formula	symmetry	system	functional	result
orthorhombic YNiAg	No. 63	with the lattice vectors of YPtAg	DFT (r2SCAN)	density of states within about 0.2 eV of the Fermi level 0.648 states/eV per atom; Drude plasma energy (mean over directions) 3.849 eV; resistivity times mean free path, ρλ (mean over directions) 16.69 10⁻¹⁶ Ω m²
Ta3Cr	Pm-3n	on the lattice of Mo3Cr	DFT (LDA)	density of states within about 0.2 eV of the Fermi level 1.199 states/eV per atom; largest spin moment on one atom 0.000 μB